| Crystal | Space group | System | Theory | Result |
|---|---|---|---|---|
| Hf3Zr2Se10 | P-3m1 | +1% biaxial strain in the (0001) plane | PBE+D3(BJ) | energy relative to the unstrained structure 2.073 meV/atom; average in-plane normal stress (+ tensile, − compressive) 1.333 GPa |
| BiCl3 | - | free-standing 2D crystal, -0.8% uniaxial strain in its plane, at right angles to a shortest lattice vector | PET-MAD-S 1.6+D3(BJ) (machine-learned potential) | energy relative to the unstrained structure 0.107 meV/atom; uniaxial stress as force per unit width (positive for tension) -0.074 N/m |